First-principles data

With transition-state theory on HSE06-D3(BJ)//r2SCAN+rVV10, we obtain for the reaction O-H* + Mo(NtBu)2(NMe2)2 → O-Mo(NtBu)2(NMe2)* + HNMe2 (Mo(NtBu)2(NMe2)2 = bis(tert-butylimido)bis(dimethylamido)molybdenum) on amorphous HfO2 with 6.7 OH per nm² (2.39 nm² cell, gas at 10 Pa) (remark: r2SCAN+rVV10 missed its lab check on sticking probabilities; one patch of a glass that a learned potential made) a common logarithm of the net per-site reaction rate in s⁻¹ at 150 °C, competition from other reactions ignored of 4.2, a common logarithm of the net per-site reaction rate in s⁻¹ at 250 °C, competition from other reactions ignored of 4.1, a common logarithm of the net per-site reaction rate in s⁻¹ at 350 °C, competition from other reactions ignored of 4.1 and a common logarithm of the net per-site reaction rate in s⁻¹ at 450 °C, competition from other reactions ignored of 3.8.

Calculations on the reaction [C6H6N]* + MoO2Cl2 → Cl* + [C6H6N]MoO2Cl* at a full inhibitor layer of aniline (bound by aniline → C6H6N* + ½ H2; 4.0 per nm²) on (0001) face of ruthenium with atomic oxygen adsorbed in one of every four hcp hollows (2×2 periodicity) (lateral cell area: 1.76 nm²) with r2SCAN+rVV10 (remark: not checked against measurements; from a constrained structure, not a true saddle) yield a ΔE_TS (vs. separated reactants) of 0.64 eV and an energy barrier with respect to the adsorbed state of 1.36 eV.

Calculations on the reaction [C2H3O2]* + MoO2(acac)2 → acac* + [C2H3O2]MoO2(acac)* (MoO2(acac)2 = bis(acetylacetonato)dioxomolybdenum) at a full inhibitor layer of acetic acid (bound by AcOH → C2H3O2* + ½ H2; 7.4 per nm²), less one molecule per cell, on bare W(110) (1.48 nm² cell, gas at 10 Pa) with transition-state theory on optB88-vdW//r2SCAN+rVV10 (remark: not checked against measurements; from a constrained structure, not a true saddle; its electronic state is in doubt; the final products' energy is unknown; with estimated vibrations) yield a common logarithm of the net per-site reaction rate in s⁻¹ at 150 °C, competition from other reactions ignored of -70.6, a common logarithm of the net per-site reaction rate in s⁻¹ at 250 °C, competition from other reactions ignored of -58.3 and a common logarithm of the net per-site reaction rate in s⁻¹ at 350 °C, competition from other reactions ignored of -49.8.

Calculations on the reaction [C8H17O3P]H* + Hf(NMe2)4 → [C8H17O3P]Hf(NMe2)3* + HNMe2 (Hf(NMe2)4 = tetrakis(dimethylamido)hafnium) at a full inhibitor layer of octylphosphonic acid (bound by OctPO3H2 + OH* → PC8H18O3* + H2O; 4.1 per nm²), less one molecule per cell, on a-SiO₂ with a surface OH coverage of 4.1 per nm² (at a gas pressure of 10 Pa, in a 1.45 nm² simulation cell) with transition-state theory on HSE06-D3(BJ)//r2SCAN+rVV10 (remark: not checked against measurements; a higher saddle may lie on the way; an unconfirmed saddle; one patch of a glass that a learned potential made; the reference layer relaxed to a lower form; the slab has a lower form; with estimated vibrations) yield an Arrhenius activation energy of the surface reaction starting from the adsorbed state at 250 °C of 0.45 eV, a base-10 logarithm of the unimolecular rate constant from the adsorbed state in s⁻¹ at 250 °C of 7.9, a log10 of the back-reaction rate constant in s⁻¹ at 250 °C of 3.1 and a log10 of the reactive sticking probability at 250 °C of -4.4.

With transition-state theory on r2SCAN+rVV10, we obtain for (2,4-dimethylpentadienyl)(ethylcyclopentadienyl)ruthenium adsorbed on a full inhibitor layer of 3-hexyne (bound by hexyne → C6H9* + ½ H2; 2.7 per nm²), less one molecule per cell, on clean (111) surface of copper (lateral cell area: 1.48 nm²) (remark: not checked against measurements; with estimated vibrations) an Arrhenius activation energy for molecular desorption (250 °C) of 0.83 eV, a log10 of the prefactor of molecular desorption in s⁻¹ at 250 °C of 18.9, a log10 of the rate constant for non-dissociative desorption in s⁻¹ at 150 °C of 8.9, a log10 of the rate constant for non-dissociative desorption in s⁻¹ at 250 °C of 10.9 and a log10 of the rate constant for non-dissociative desorption in s⁻¹ at 350 °C of 12.1.

With rev-vdW-DF2//r2SCAN+rVV10, we obtain for tricarbonyl(1,3-cyclohexadiene)ruthenium adsorbed on a full inhibitor layer of trimethoxy(propyl)silane (bound by Si(nPr)(OMe)3 → SiC5H13O2* + CH3O*; 1.7 per nm²) on clean TiN(100) (lateral cell area: 1.78 nm²) (remark: not checked against measurements) an energy change on adsorption of the intact molecule (negative if bound) of -0.44 eV.